First-principles data

| Compound | Space group | Theory | Result |
|---|---|---|---|
| ZrRhCu | Cmcm | r²SCAN | crystal density 8.86 g/cm³; energy above the convex hull of competing phases 9 meV atom⁻¹; E_coh 5.58 eV atom⁻¹; electronic density of states at the Fermi level N(E_F) 0.64 per eV per atom |
| Mg2MnTiO5 | Ima2 | r2SCAN+U | crystal density 3.74 g/cm³; energy above the convex hull of competing phases 111 meV atom⁻¹ |
| Sm3WO6(BO3) | P6_3 | r2SCAN+rVV10 | crystal density 7.59 g/cm³; energy above the convex hull of competing phases -17 meV atom⁻¹ |
| Ag2CdSnSe3S | Pc | r2SCAN+rVV10 | crystal density 5.57 g/cm³; energy above the convex hull of competing phases 8 meV atom⁻¹; E_coh 3.19 eV atom⁻¹ |
| Sr3Nb2O8 | R-3m | r2SCAN+rVV10 | crystal density 4.77 g/cm³; energy above the convex hull of competing phases 79 meV atom⁻¹; E_coh 6.42 eV atom⁻¹ |
| Ca4Se3 | R-3m | rev-vdW-DF2 | crystal density 3.32 g/cm³; energy above the convex hull of competing phases 48 meV atom⁻¹; electronic density of states at the Fermi level N(E_F) 0.18 per eV per atom |
| Ca6VO8 | Fm-3m | r²SCAN | crystal density 3.36 g/cm³; energy above the convex hull of competing phases 32 meV atom⁻¹; E_coh 5.78 eV atom⁻¹ |
| MnGa2 | P4/mmm | r2SCAN+rVV10 | crystal density 6.69 g/cm³; energy above the convex hull of competing phases 25 meV atom⁻¹; E_coh 3.34 eV atom⁻¹; electronic density of states at the Fermi level N(E_F) 0.49 per eV per atom |
| MgIn8 | I4/mmm | rev-vdW-DF2 | crystal density 6.69 g/cm³; energy above the convex hull of competing phases 5 meV atom⁻¹; electronic density of states at the Fermi level N(E_F) 0.39 per eV per atom |
| Sc3Mg2Pd3 | P6_3/mcm | r²SCAN | crystal density 5.57 g/cm³; energy above the convex hull of competing phases -1 meV atom⁻¹; E_coh 4.17 eV atom⁻¹; electronic density of states at the Fermi level N(E_F) 0.84 per eV per atom |
| NbVO5 | Cc | r²SCAN | crystal density 3.68 g/cm³; energy above the convex hull of competing phases 22 meV atom⁻¹; E_coh 6.31 eV atom⁻¹ |
| ScHfN | P-6m2 | r²SCAN | crystal density 8.51 g/cm³; energy above the convex hull of competing phases 121 meV atom⁻¹; E_coh 6.41 eV atom⁻¹; electronic density of states at the Fermi level N(E_F) 0.31 per eV per atom |